Q: What does HSE give for C on B's site in h-BN (space group P63/mmc) (net spin 1 μB at charge 0 and 0 μB at charge -1) (remark: such values missed their lab check)?
A: The relaxation energy (charge 0, from the geometry of charge -1) is 0.89 eV, the Huang Rhys factor (charge 0, from the geometry of charge -1) is 28, the effective phonon energy (charge 0, along the 0/-1 configuration coordinate) is 28 meV, the relaxation energy (charge -1, from the geometry of charge 0) is 0.53 eV, the Huang Rhys factor (charge -1, from the geometry of charge 0) is 9.0 and the effective phonon energy (charge -1, along the 0/-1 configuration coordinate) is 49 meV.

Q: What does HISS give for P at the Si position complexed with O at an interstitial site (P$_{\mathrm{Si}}$–O$_{\mathrm{i}}$) in β-Si$_{3}$N$_{4}$ (spin-polarized, total moment 0 μB at charge state +1 and 1 μB at charge state 0, not the lowest-energy structure but a metastable one at charge state +1) (remark: it has rearranged away from the named sites; a lower electronic state was found; the pair isn't bound at some charges; such values missed their lab check)?
A: The relaxation energy (charge +1, from the geometry of charge 0) is 2.01 eV and the relaxation energy (charge 0, from the geometry of charge +1) is 4.48 eV.

Task: estimate the DD-r2SCAN result for Mg at the Ge position (Mg$_{\mathrm{Ge}}$) in α-quartz GeO$_{2}$ (total magnetic moment 1 μB for q = -1 and 0 μB for q = -2) (remark: such values missed their lab check).
Answer: relaxation energy (charge -1, from the geometry of charge -2) 1.32 eV, Huang Rhys factor (charge -1, from the geometry of charge -2) 40, effective phonon energy (charge -1, along the -1/-2 configuration coordinate) 28 meV, relaxation energy (charge -2, from the geometry of charge -1) 1.51 eV, Huang Rhys factor (charge -2, from the geometry of charge -1) 39 and effective phonon energy (charge -2, along the -1/-2 configuration coordinate) 34 meV

Task: estimate the HSE result for C at the O position (C$_{\mathrm{O}}$) in A-type La$_{2}$O$_{3}$ (spin-polarized, total moment 1 μB at charge state +1 and 2 μB at charge state 0, not the lowest-energy structure but a metastable one at charge state 0) (remark: one charge is never the lowest (negative U); such values missed their lab check).
Answer: relaxation energy (charge +1, from the geometry of charge 0) 1.14 eV, Huang Rhys factor (charge +1, from the geometry of charge 0) 48, effective phonon energy (charge +1, along the +1/0 configuration coordinate) 20 meV and effective phonon energy (charge 0, along the +1/0 configuration coordinate) 19 meV

Task: estimate the HSE result for a substitutional Bi atom complexed with a native Si interstitial (Bi$_{\mathrm{Si}}$–Si$_{\mathrm{i}}$) in Si (spin-polarized, total moment 1 μB at charge state +2 and 0 μB at charge state +1, not the lowest-energy structure but a metastable one at charge state +1) (remark: one charge is never the lowest (negative U); it has rearranged away from the named sites; the pair isn't bound at some charges; such values missed their lab check).
Answer: relaxation energy (charge +2, from the geometry of charge +1) 0.27 eV, Huang Rhys factor (charge +2, from the geometry of charge +1) 15, effective phonon energy (charge +2, along the +2/+1 configuration coordinate) 19 meV, relaxation energy (charge +1, from the geometry of charge +2) 0.19 eV, Huang Rhys factor (charge +1, from the geometry of charge +2) 13 and effective phonon energy (charge +1, along the +2/+1 configuration coordinate) 15 meV

Q: What does r²SCAN give for Pd on C's site in C (space group Fd-3m) (net spin 0 μB at charge +2 and 1 μB at charge +1) (remark: such values missed their lab check)?
A: The relaxation energy (charge +2, from the geometry of charge +1) is 0.24 eV, the Huang Rhys factor (charge +2, from the geometry of charge +1) is 6.5, the effective phonon energy (charge +2, along the +2/+1 configuration coordinate) is 37 meV, the relaxation energy (charge +1, from the geometry of charge +2) is 0.22 eV, the Huang Rhys factor (charge +1, from the geometry of charge +2) is 5.9 and the effective phonon energy (charge +1, along the +2/+1 configuration coordinate) is 37 meV.

Q: What does HISS give for Mg on Hf's site next to interstitial H in monoclinic HfO2 (space group P21/c) (net spin 1 μB at charge -2 and 0 μB at charge -3, in a metastable form at charge -2) (remark: one charge is never the lowest (negative U); the pair isn't bound at some charges; such values missed their lab check)?
A: The relaxation energy (charge -2, from the geometry of charge -3) is 2.08 eV and the relaxation energy (charge -3, from the geometry of charge -2) is 3.42 eV.

Task: estimate the HISS result for Al on the N site (Al$_{\mathrm{N}}$) in AlN (total magnetic moment 3 μB for q = +1 and 2 μB for q = 0) (remark: such values missed their lab check).
Answer: relaxation energy (charge +1, from the geometry of charge 0) 0.87 eV, Huang Rhys factor (charge +1, from the geometry of charge 0) 19, effective phonon energy (charge +1, along the +1/0 configuration coordinate) 39 meV, relaxation energy (charge 0, from the geometry of charge +1) 0.79 eV, Huang Rhys factor (charge 0, from the geometry of charge +1) 17 and effective phonon energy (charge 0, along the +1/0 configuration coordinate) 39 meV

Q: What does DD-r2SCAN give for F on O's site in Si2N2O (space group Cmc21) (net spin 0 μB at charge +1 and 1 μB at charge 0) (remark: one charge is never the lowest (negative U); from an extrapolated curve; such values missed their lab check)?
A: The relaxation energy (charge 0, from the geometry of charge +1) is 3.29 eV.

Task: estimate the HISS result for C at the Si position complexed with a missing O atom (C$_{\mathrm{Si}}$–v$_{\mathrm{O}}$) in α-quartz SiO$_{2}$ (space group P3$_{2}$21, No. 154) (spin-polarized, total moment 0 μB at charge state -2 and 1 μB at charge state -3, not the lowest-energy structure but a metastable one at charge state -2) (remark: it has rearranged away from the named sites; an unsure charge correction; such values missed their lab check).
Answer: relaxation energy (charge -2, from the geometry of charge -3) 2.78 eV

Task: estimate the HISS result for Li at the Zn position complexed with N at the O position (Li$_{\mathrm{Zn}}$–N$_{\mathrm{O}}$) in InGaZnO$_{4}$ (space group P2/m, No. 10) (no cation disorder, O site with first shell of 2 Ga + 2 Zn at mean distance 2.03 Å, net spin moment 1 μB in charge state -1 and 0 μB in charge state -2) (remark: the pair isn't bound at some charges; such values missed their lab check).
Answer: relaxation energy (charge -1, from the geometry of charge -2) 1.78 eV, Huang Rhys factor (charge -1, from the geometry of charge -2) 81, effective phonon energy (charge -1, along the -1/-2 configuration coordinate) 20 meV, relaxation energy (charge -2, from the geometry of charge -1) 1.28 eV, Huang Rhys factor (charge -2, from the geometry of charge -1) 52 and effective phonon energy (charge -2, along the -1/-2 configuration coordinate) 21 meV

Q: What does DD-r2SCAN give for Hf at the Ga position complexed with a missing O atom (Hf$_{\mathrm{Ga}}$–v$_{\mathrm{O}}$) in β-Ga$_{2}$O$_{3}$ (on an Ga site with 6 O neighbours (mean 2.00 Å) and an O site with 4 Ga neighbours (mean 2.01 Å), total moment 1 μB at q = +2 and 0 μB at q = +1, metastable geometry at q = +2 and +1) (remark: one charge is never the lowest (negative U); the pair isn't bound at some charges; such values missed their lab check)?
A: The relaxation energy (charge +2, from the geometry of charge +1) is 1.30 eV, the Huang Rhys factor (charge +2, from the geometry of charge +1) is 47, the effective phonon energy (charge +2, along the +2/+1 configuration coordinate) is 23 meV, the relaxation energy (charge +1, from the geometry of charge +2) is 1.30 eV, the Huang Rhys factor (charge +1, from the geometry of charge +2) is 42 and the effective phonon energy (charge +1, along the +2/+1 configuration coordinate) is 26 meV.